Calculated properties

formula  space group  case  method  remark  valence band maximum below the vacuum level [eV]
ordered GaTe0.5Se0.5  P63mc  2D form, 1 layer thick  HSE06@PBE  doubtful  5.8
Zn2CdMgS4  Cm  (010) surface, 7.8 Å thick film  r2SCAN  -  6.5
ReMoNbS6  -  2D form  PBE  -  5.6
1T-HfS2  -  2D form, 1 layer thick  HSE06@PBE  -  6.9
ordered AlP0.8As0.2  Imm2  (100) surface, 3.9 Å thick film  PBEsol  -  6.0
ordered SnS1.5Se0.5  -  neutral point defect Se_S (site 1 of 3) in a sheet, supercell of 36 atoms  PBE  -  6.2
C  -  Si substituting for C in a sheet, 1 in 32  BLYP  doubtful  4.1
WSSe  P-3m1  2D form, 3 ML  PBE  doubtful  5.2
PtSnS4  C2/m  2D form, 2 ML  LDA  -  6.2
CdZnNBr  R3m  (11-20) surface, 6.9 Å film  SCAN  -  5.4
YLaO3  R32  (10-10) surface, 5.2 Å thick film  r²SCAN+D3(BJ)-ATM  -  4.2
SnSi2Ge3  Imm2  (010) surface, H-terminated 6.1 Å slab  PBEsol  -  4.3